{"formula": "BaRu4Si2B2", "sg": "P-4", "xc": "PBE", "calculated density [g/cm3]": 7.27, "ΔE vs. competing phases [meV/atom]": 129, "cohesive energy per atom [eV atom⁻¹]": 5.98, "Fermi-level density of states [per eV per atom]": 0.07}
{"formula": "CsLiMg2Bi2", "sg": "P-3m1", "xc": "r2SCAN", "volume [Å³/atom]": 32.6}
{"formula": "potassium ferrite", "sg": "P3221", "xc": "r2SCAN+U", "calculated density [g/cm3]": 3.31, "ΔE vs. competing phases [meV/atom]": 36}
{"formula": "chromium(III) chloride", "sg": "R-3c", "xc": "r2SCAN+rVV10", "calculated density [g/cm3]": 3.27, "ΔE vs. competing phases [meV/atom]": 116, "cohesive energy per atom [eV atom⁻¹]": 3.40, "experiment": "CrCl3 (hexagonal): density = 2.87 g/cm³ (298 K); CrCl3 (phase not stated): cohesive energy = 3.19 eV per atom (heats of formation)"}
{"formula": "Cs4PdPb4Te", "sg": "C2/m", "xc": "r2SCAN+rVV10", "magnetization M [μB/atom]": 0.00}
{"formula": "Na2SrMg(PO4)2", "sg": "P21/c", "xc": "r2SCAN", "enthalpy of formation [eV atom⁻¹]": -2.81}
{"formula": "Na2Li5O2Cl3", "sg": "I4/mmm", "xc": "DD-r2SCANH", "excess of the smallest direct bandgap over the fundamental bandgap at the DD-r2SCANH level [eV]": 0.35}
{"formula": "Li4Pt3O8", "sg": "R-3m", "case": "compare: mixture", "xc": "PBEsol", "PBEsol equilibrium volume [Å³/atom]": 10.56, "E_f (PBEsol) [eV atom⁻¹]": -1.204}
{"formula": "LiMgRhAu", "sg": "F-43m", "xc": "r2SCAN", "volume [Å³/atom]": 14.5}
{"formula": "U3Ir4Ge4", "sg": "Cm", "xc": "r2SCAN", "calculated density [g/cm3]": 14.24, "ΔE vs. competing phases [meV/atom]": 100, "cohesive energy per atom [eV atom⁻¹]": 6.10, "Fermi-level density of states [per eV per atom]": 0.67}
{"formula": "Co2NiAl", "sg": "F-43m", "xc": "r2SCAN", "maximum local magnetic moment [Bohr magnetons]": 1.78, "magnetisation μ_0M [T]": 0.92, "spin polarization ratio at the Fermi energy (absolute value) [%]": 74, "magnetic energy difference ΔE = E_other − E_FM (lowest-energy other order) [meV per magnetic atom]": 12}
{"formula": "HfV2N3", "sg": "P2/c", "xc": "r2SCAN", "calculated density [g/cm3]": 8.84, "ΔE vs. competing phases [meV/atom]": 80, "cohesive energy per atom [eV atom⁻¹]": 6.47}